Computed values

ordered In₀.₁₂₅Al₀.₈₇₅As (space group F-43m), temperature: 300, mass of: In, mass: 4.0; Boltzmann equation in r²SCAN+rVV10, with In's mass set to 4; relative weight of four-phonon processes in the scattering of heat-conducting phonons at 300 K after changing the mass of one atomic species (r2SCAN Boltzmann transport): 13.9 %; mean free path Λ50 at which the normalized cumulative κ_lat reaches 0.5 (r²SCAN BTE, one element's mass modified, T = 300 K): 396.8 nm; κph,a (300 K, r2SCAN BTE, modified mass for one atomic species): 63.97 W/m·K; b-axis lattice thermal conductivity at 300 K (BTE, r2SCAN) with the atomic mass of one element changed: 63.97 W/m·K; c-axis lattice thermal conductivity at 300 K from the Boltzmann transport equation in r2SCAN with the atomic mass of one element altered: 63.97 W/m·K
Cd₂HgS₃ (space group Cc), temperature: 300, mass of: Hg, mass: 112.4; Boltzmann equation in r²SCAN+rVV10, with Hg's mass set to 112.4; relative weight of four-phonon processes in the scattering of heat-conducting phonons at 300 K after changing the mass of one atomic species (r2SCAN Boltzmann transport): 43.0 %; mean free path Λ50 at which the normalized cumulative κ_lat reaches 0.5 (r²SCAN BTE, one element's mass modified, T = 300 K): 12.5 nm; κph,a (300 K, r2SCAN BTE, modified mass for one atomic species): 1.59 W/m·K; b-axis lattice thermal conductivity at 300 K (BTE, r2SCAN) with the atomic mass of one element changed: 1.36 W/m·K; c-axis lattice thermal conductivity at 300 K from the Boltzmann transport equation in r2SCAN with the atomic mass of one element altered: 1.56 W/m·K
ZnMg₂Te₃ (space group Cc), temperature: 300, mass of: Te, mass: 32.1; Boltzmann equation in r²SCAN+rVV10, with Te's mass set to 32.1; relative weight of four-phonon processes in the scattering of heat-conducting phonons at 300 K after changing the mass of one atomic species (r2SCAN Boltzmann transport): 11.4 %; mean free path Λ50 at which the normalized cumulative κ_lat reaches 0.5 (r²SCAN BTE, one element's mass modified, T = 300 K): 163.4 nm; κph,a (300 K, r2SCAN BTE, modified mass for one atomic species): 7.84 W/m·K; b-axis lattice thermal conductivity at 300 K (BTE, r2SCAN) with the atomic mass of one element changed: 6.70 W/m·K; c-axis lattice thermal conductivity at 300 K from the Boltzmann transport equation in r2SCAN with the atomic mass of one element altered: 7.95 W/m·K
Mg6Se5S (space group C2/m), temperature: 300, mass of: S, mass: 79.0; Boltzmann equation in r²SCAN, with S's mass set to 79; relative weight of four-phonon processes in the scattering of heat-conducting phonons at 300 K after changing the mass of one atomic species (r2SCAN Boltzmann transport): 12.9 %; mean free path Λ50 at which the normalized cumulative κ_lat reaches 0.5 (r²SCAN BTE, one element's mass modified, T = 300 K): 37.4 nm; κph,a (300 K, r2SCAN BTE, modified mass for one atomic species): 6.79 W/m·K; b-axis lattice thermal conductivity at 300 K (BTE, r2SCAN) with the atomic mass of one element changed: 6.28 W/m·K; c-axis lattice thermal conductivity at 300 K from the Boltzmann transport equation in r2SCAN with the atomic mass of one element altered: 6.68 W/m·K
SnGaCuS₄ (space group I-4), temperature: 300, mass of: Cu, mass: 200.0; Boltzmann equation in r²SCAN+rVV10, with Cu's mass set to 200; relative weight of four-phonon processes in the scattering of heat-conducting phonons at 300 K after changing the mass of one atomic species (r2SCAN Boltzmann transport): 14.0 %; mean free path Λ50 at which the normalized cumulative κ_lat reaches 0.5 (r²SCAN BTE, one element's mass modified, T = 300 K): 107.0 nm; κph,a (300 K, r2SCAN BTE, modified mass for one atomic species): 4.37 W/m·K; b-axis lattice thermal conductivity at 300 K (BTE, r2SCAN) with the atomic mass of one element changed: 4.37 W/m·K; c-axis lattice thermal conductivity at 300 K from the Boltzmann transport equation in r2SCAN with the atomic mass of one element altered: 4.93 W/m·K